We ran DD-r2SCAN on F replacing C paired with Ge replacing Si in 4H-silicon carbide in P6$_{3}$mc, #186 (global-minimum configuration found for each charge state) (remark: its two charges lie on unlike sites or axes; not checked against measurements) and found that its transition level above valence band (+3/+1) is 0.98 eV, its pressure coefficient of the transition level's height above the valence band (+3/+1) is -2 meV/GPa and its pressure coefficient of the transition level's depth below the conduction band (+3/+1) is 5 meV/GPa.